Computed values

product complex of the gas-phase protolysis Sc(Me-amd)Cp2 + HCl → ScCp2Cl + HMe-amd, singlet; HMe-amd: N,N'-dimethylacetamidine, Me-amd: N,N'-dimethylacetamidinate
functional: ωB97X-D3(BJ)
r_H–N (bond formed during the reaction): 1.02 Å
H-N Mayer bond order (bond formed by the reaction): 0.90

pristine molybdenum (110) surface, one impact of a neutral 50 eV Ar atom, θ_i = 0°, aim point 0.1 Å off the centre of the largest gap between the top atoms, impact parameters 1.56 Å and 1.72 Å to two Mo atoms at the top, T = 0 K
functional: r²SCAN+rVV10 on r²SCAN geometries
remark: not checked against measurements; a longer run might end differently; one trajectory, not a mean
permanent energy change of the relaxed substrate and any sputtered or scattered species at rest, referenced to the unbombarded substrate and free projectile: 3.06 eV

amorphous In-Ga-Zn oxide (In:Ga:Zn = 10:1:1), O atom (bonded to 3 In and 1 Zn at 2.02 to 2.25 Å), defect-free, quenched sample 5
functional: r²SCAN with semicore states
remark: such values missed their lab check; a learned potential made the glass; the sign means little, as η is near 1
C_Q(¹⁷O): 2.11 MHz

unsupported (001) nanosheet comprising 6 cationic layers of orthorhombic Pca21-Hf0.5Zr0.5O2, polar axis c, Hf and Zr in alternate planes, 1×2 cell, with 2 × (OH⁻ added on the positive face and H⁺ added on the negative face), doped with 1 N for O and 1 F for O per 53 Å² cell, dopants in the middle layers
functional: r²SCAN on r²SCAN+rVV10 geometries
remark: not checked against measurements
ΔE_sol for host + HF + NH3 → N-doped host + H2O: 1.759 eV per N

Si dangling bond with two Si and one O back bonds near the Si(001)/Al2O3 interface, 0.6 Å into the Si from interface 1, the upper (001) face of Si against Al2O3, total charge 0, reaction: Si-H → bare Si + H on a nearby anion
functional: RPBE
remark: one path at one site in one model; the same calculation in HSE06 missed its lab check
E_a (forward): 1.77 eV

amorphous InGaZnO4 bearing 6.9 OH groups per square nanometer, Ga atom (in C2H7GaNO; bonded to O and N, and to 2 O of the surface) of the adsorbed product of the step O-Ga(NMe2)2* + H2O → O-Ga(NMe2)(OH)* + HNMe2 (earlier: Ga(NMe2)3 monomer binds at O-H and loses NMe2 as HNMe2), surface concentration Γ = 0.86 nm⁻²
functional: HSE06 ΔSCF on r²SCAN+rVV10 geometries
remark: not checked against measurements; one small patch, and a learned potential made the glass; the surface is metastable, as it has a lower form; the product may have lower forms
core-level Ga 2p3/2 binding-energy shift (relative to Ga bonded to 3 N in gaseous Ga(NMe2)3): -0.14 eV

pristine (111) facet of Ir, ordered monolayer of the phosphonic acid C12H27O3P (R-PO(OH)2 → RPO3* + H2, R = dodecyl), surface density 5.24 molecules per nm², 1 in each cell
functional: optB88-vdW on rev-vdW-DF2 geometries
remark: not checked against measurements; a thicker slab probably binds a little more strongly
per-molecule reaction energy ΔE_r (from the uncoated surface and gaseous reactant, ΔE_r < 0 favorable): -2.25 eV

monoclinic (P21/c) HfO2 with C on 1.56% of the anion sites and compensating vacancies on 1.56% of the O sites, stress-free, Hf32CO62 cell
functional: LDA
remark: not checked against measurements
computed bandgap energy (counting any defect levels): 2.50 eV

reaction Ni(EtCp)2* → Ni(EtCp)* + (EtCp)* on Ni/Si-terminated NiSi(010) (axes b < a < c)
functional: rev-vdW-DF2
remark: DFT didn't follow the whole path
Ni–C distance in the transition state, breaking bond: 2.08 Å
magnitude of the imaginary frequency at the transition state in the rigid-slab approximation: 66 cm^-1
Q_ads^TS (Bader, net): -0.96 e
ZPE correction to the forward barrier: -0.09 eV

clean GaAs(110) surface under +1.5% in-plane strain, reaction PH3(g) → PH2* + H* (dissociative adsorption; PH2 goes to the Ga atom and H to the As atom) at two bonded surface atoms (bare Ga and bare As), lateral cell area of 1.39 nm²
functional: RPBE//r²SCAN+rVV10
remark: r2SCAN+rVV10 missed its lab check on barriers
E_a (relative to the adsorbed state): 1.30 eV
E_TS relative to separated reactants: 1.10 eV
reverse barrier: 1.11 eV

amorphous Si3N4 surface terminated with 4.3 NH2 and 4.3 NH per nm², etch step (*N)SiF3 + HF(g) → *NH + SiF4(g) (HF breaking the last Si-N back bond, with a neighbouring group of the surface as the proton's relay; once the site has reacted with 2 HF), at the silicon atom originally bound to fluorine at 1.58, 1.58 and 1.58 Å and to nitrogen at 1.67 Å, with the 1.67 Å bond being cleaved, 1.16 nm² slab model
functional: HSE06-D3(BJ)//r²SCAN+rVV10
remark: not checked against measurements; one patch of a glass that a learned potential made; one site of one small amorphous model; the surface is metastable, as it has a lower form
energy change on adsorption of the intact reactant (negative if bound): -0.74 eV
reaction energy E_rxn (separated reactants to separated products, best of the sites sampled): 0.03 eV

bimolecular gas-phase exchange MoF5 + BCl3 → MoClF4 + BCl2F
functional: transition-state theory with Eckart tunneling on ωB97M-V//ωB97X-D3(BJ)
remark: not checked against measurements; overstated, as the saddle lies below the reactants
log₁₀ of the rate coefficient in cm³ molecule⁻¹ s⁻¹ at 100 °C in the high-pressure limit: -13.0
log₁₀ of the rate coefficient in cm³ molecule⁻¹ s⁻¹ at 200 °C in the high-pressure limit: -13.4
log₁₀ of the rate coefficient in cm³ molecule⁻¹ s⁻¹ at 300 °C in the high-pressure limit: -13.7
log₁₀ of the rate coefficient in cm³ molecule⁻¹ s⁻¹ at 400 °C in the high-pressure limit: -13.8

an O vacancy with added H near the interface of monoclinic HfO2(001) on amorphous SiO2, 2.0 Å into the amorphous SiO2 from interface 1
functional: r2SCAN
remark: one site in one model; includes a wider rearrangement of the stack; the same calculation in HSE06 missed its lab check
(+1/-1) charge transition level above the VBM of monoclinic HfO2: 4.21 eV

m-HfO2, W in an interstitial position, net spin moment: 1 μB for charge -3, 0 μB for charge -4
functional: HSE06
remark: one charge is never the lowest (negative U); such barriers missed their lab check, and real ones can be far lower
classical electron capture barrier at charge -3 from the configuration coordinate diagram: 0.17 eV
nonradiative electron capture barrier in the Marcus approximation, charge state -3 before capture: 0.10 eV

amorphous In-Ga-O with In:Ga = 3:1, O atom (bonded to 2 In and 2 Ga; 3.66 Å from the defect) at interstitial H (charge +1; as a hydroxyl; nearest metals Ga at 2.5 Å, In at 2.6 Å, In at 2.9 Å, In at 3.0 Å and In at 3.1 Å)
functional: HSE06 on r²SCAN geometries
remark: such values missed their lab check; a learned potential made the glass
C_Q(¹⁷O): 2.16 MHz

outward migration of hydrogen at Cu(100), weakest-bound of 9 H adatoms per supercell (15.4 atoms/nm²), from its preferred site 2.15 to 4.3 Å below the surface to its preferred subsurface site in the top 2.15 Å, others still adsorbed
functional: RPBE on rescaled rev-vdW-DF2 geometries
remark: not checked against measurements; metastable, as a structure with another adatom moved lies lower; the saddle leads to a state with another adatom moved
overall electronic energy barrier (w/o ZPVE): 0.20 eV

single Ir adatom on the Pd(100) surface
functional: RPBE
remark: the same calculation in r2SCAN+rVV10 missed its lab check on metal adatoms; the slab's magnetism may be an artefact
adatom binding energy relative to the free atom (negative = bound): -4.522 eV

Mo3Si (Pm-3n), vacancy-assisted Ag migration, substituting for Mo, as a complex with a vacant Mo site
functional: r2SCAN
remark: not checked against measurements
solute–vacancy binding energy (positive = attractive): 1.48 eV

AlN in the flat-layer P6_3/mmc-type hexagonal structure (planarity imposed), with Ca on 8.33% and Hf on 8.33% of cation sites, lattice-matched in plane to wurtzite (0001), biaxially strained by -3%, one SQS supercell (Al40Ca4Hf4N48)
functional: r²SCAN+rVV10
effective coordination number of N: 3.1
average bond length l_av of N: 1.806 Å

transition state of the gas-phase ligand exchange BCl3 + Si(CH3)3(N(CH3)2) → BCl2N(CH3)2 + SiCl(CH3)3, singlet-state reaction
functional: ωB97X-D3(BJ)
incipient Si–Cl bond distance: 2.29 Å
Mayer bond order of the forming Si-Cl bond: 0.68

amorphous In-Ga-Zn oxide (In:Ga:Zn = 2:1:2), O atom (neighbours Ga at 1.87 Å (which has 4 O), Zn at 2.01 Å (5 O), In at 2.16 Å (5 O); 2.61 Å from the defect) at interstitial H (charge -1; as H on metal; nearest metals Zn at 1.6 Å, Ga at 1.8 Å, In at 2.8 Å, In at 3.1 Å and In at 3.3 Å)
functional: HSE06 ΔSCF on r²SCAN geometries
remark: not checked against measurements; a learned potential made the glass; usually not the lowest form at this charge; without the cell's charged background, about 0.2 eV higher per unit of positive charge
O 1s core-level shift (CLS) from the mean O binding energy in the pristine film: -0.87 eV

NbN (P-6m2), Ga substitutional on N
functional: optB86b-vdW on r²SCAN geometries
remark: not checked against measurements
Ga impurity formation energy, referenced to bulk Ga and N2: 7.71 eV

the gas-phase protolysis HfI4 + (CH3)2NNH2 → Hf(CH3N(CH3)NH)I3 + HI
functional: PBE0-D3(BJ)//ωB97X-D3(BJ)
remark: the same calculation in ωB97M-V missed its lab check on activation energies
enthalpy change at 298 K from the separated reactants to the singlet activated complex of step 1 of 2: -6.0 kJ mol⁻¹

4H-SiC (P63mc), Ge on Si's site next to Mg on Si's site, on the hexagonal site of Si and the quasi-cubic site of Si, net spin 1 μB at charge -1 and 0 μB at charge -2
functional: r²SCAN + one-dimensional multiphonon theory with HSE06 coupling
remark: the pair isn't bound at some charges; other routes probably dominate; such values missed their lab check badly, and real capture can be far faster
σ_n (direct multiphonon, 300 K, q = -1): 1.5e-24 cm²